Calculated properties

trigonal Sn7Nb10 (P-31m), point defect Cd_Sn (6-fold site), 1 out of 14; MS1; density of states within about 0.4 eV of the Fermi level 0.563 states/eV per atom
rhombohedral MoTa3S7Se (R3m), point defect Mo_Ta× (site 2 of 3), 36-atom supercell; rVV10; density of states within about 0.4 eV of the Fermi level 0.521 states/eV per atom